Calculated properties

| crystal | case | functional | remark | result |
|---|---|---|---|---|
| bare amorphous HfO2 | tricarbonyl(trimethylenemethane)ruthenium adsorbed on a full inhibitor layer of (dimethylamino)trimethylsilane (bound by SiMe3(NMe2) → SiC3H9* + C2H6N*; 0.8 per nm²), 1.19 nm² cell, gas at 10 Pa | transition-state theory on ωB97M-V//r2SCAN+rVV10 | not checked against measurements; one patch of a glass that a learned potential made; with estimated vibrations | base-10 logarithm of the equilibrium fractional coverage of the intact adsorbate at 250 °C, without reactions -4.0 |
| clean W(110) | reaction Hf(NMe2)4 → C8H23HfN4* + H* (by C-H scission; Hf(NMe2)4 = tetrakis(dimethylamido)hafnium) at a full inhibitor layer of (dimethylamino)dimethyl(octyl)silane (bound by SiMe2(nOct)(NMe2) → SiC11H26N* + CH3*; 1.3 per nm²), less one molecule per cell,, cell footprint 1.48 nm², gas pressure set to 10 Pa | transition-state theory on optB88-vdW//r2SCAN+rVV10 | not checked against measurements; with estimated vibrations | common logarithm of the net per-site reaction rate in s⁻¹ at 150 °C, competition from other reactions ignored 2.7; common logarithm of the net per-site reaction rate in s⁻¹ at 250 °C, competition from other reactions ignored 1.0; common logarithm of the net per-site reaction rate in s⁻¹ at 350 °C, competition from other reactions ignored -0.2 |
| pristine TiN(100) | reaction [C8H17O3P]H* + MoCl5 → [C8H17O3P]MoCl4* + HCl at a full inhibitor layer of octylphosphonic acid (bound by OctPO3H2 → PC8H18O3* + ½ H2; 5.0 per nm²), cell footprint 1.78 nm², gas pressure set to 10 Pa | transition-state theory on r2SCAN+rVV10 | not checked against measurements; with estimated vibrations | Arrhenius activation energy for desorption of the gaseous product at 400 °C 0.54 eV; lg(A/s⁻¹), desorption of the gaseous product, T = 400 °C 16.7; log10[k_des(product) (s⁻¹)] at 400 °C 12.6 |
| bare Cu(111) | reaction Hf(OiPr)4 → Hf(OiPr)3* + OiPr* (Hf(OiPr)4 = tetraisopropoxohafnium) at a full inhibitor layer of acetic acid (bound by AcOH → C2H3O2* + ½ H2; 6.7 per nm²), less one molecule per cell,, 1.48 nm² cell | r2SCAN+rVV10 | not checked against measurements; the inhibitors move aside, over an unknown barrier | transition-state level, with the zero of energy at the separated reactants 0.08 eV; transition-state energy relative to the adsorbed state 0.99 eV; ΔETS, inhibited minus uninhibited surface, each at its best site 1.52 eV; adsorbed-product state energy with respect to the isolated reactants -0.15 eV |
| clean Ru(10-10) | reaction Ru(EtCp)2 → C14H17Ru* + H* (by C-H scission; Ru(EtCp)2 = bis(ethylcyclopentadienyl)ruthenium) at a full inhibitor layer of aniline (bound by aniline → C6H6N* + ½ H2; 3.3 per nm²), less one molecule per cell,, supercell area of 0.92 nm² | r2SCAN+rVV10 | r2SCAN+rVV10's magnetism here may be an artefact | Bader charge of the reacting C atom at the transition state -0.27 e; Bader charge of the reacting H atom at the transition state -0.03 e |
| amorphous Si3N4, surface groups: 4.3 NH2/nm² + 4.3 NH/nm² | reaction N-H* + Hf(NMe2)4 → N-Hf(NMe2)3* + HNMe2 (Hf(NMe2)4 = tetrakis(dimethylamido)hafnium) at a full inhibitor layer of phenol (bound by phenol → C6H5O* + H*; 1.7 per nm²), cell footprint 1.16 nm², gas pressure set to 10 Pa | transition-state theory on ωB97M-V//r2SCAN+rVV10 | not checked against measurements; its edge-sharing tetrahedra may be unusually reactive; one patch of a glass that a learned potential made; the slab has a lower form; with estimated vibrations | Arrhenius activation energy Ea with the adsorbed state as initial state, T = 250 °C 0.87 eV; log10[k(250 °C)/s⁻¹] for the adsorbed precursor state reacting 2.1; log10(k_rev/s⁻¹) at 250 °C 9.2; log10 of the reactive sticking coefficient at 250 °C -6.1 |
| disordered RuO2 on Ru(0001) with an OH density of 3.8 nm⁻² (ruthenium native-oxide model) | reaction [C5H7O2]* + Ru(tmm)(CO)3 → [C5H7O2]Ru(tmm)(CO)2* + CO (Ru(tmm)(CO)3 = tricarbonyl(trimethylenemethane)ruthenium) at a full inhibitor layer of acetylacetone (enol) (bound by Hacac + OH* → C5H7O2* + H2O; 2.5 per nm²), cell footprint 1.57 nm², gas pressure set to 10 Pa | transition-state theory on optB88-vdW//r2SCAN+rVV10 | not checked against measurements; its electronic state is in doubt; one patch of a glass that a learned potential made; with estimated vibrations | common logarithm of the net per-site reaction rate in s⁻¹ at 150 °C, competition from other reactions ignored -5.9; common logarithm of the net per-site reaction rate in s⁻¹ at 250 °C, competition from other reactions ignored -5.0; common logarithm of the net per-site reaction rate in s⁻¹ at 350 °C, competition from other reactions ignored -4.3 |
| (0001) surface of wurtzite CoO bearing 5.7 bridging OH groups per square nanometre, representing cobalt native oxide | reaction O-H* + Hf(NMe2)4 → O-Hf(NMe2)3* + HNMe2 (Hf(NMe2)4 = tetrakis(dimethylamido)hafnium) at a full inhibitor layer of butylphosphonic acid (bound by BuPO3H2 → PC4H10O3* + H*; 2.8 per nm²), supercell area of 1.40 nm² | HSE06-D3(BJ)//r2SCAN+rVV10 | not checked against measurements; a surface atom is drawn up, over an unknown barrier; an unconfirmed saddle; other bonds change too; the true top may be higher | transition-state level, with the zero of energy at the separated reactants -0.85 eV; transition-state energy relative to the adsorbed state 0.16 eV |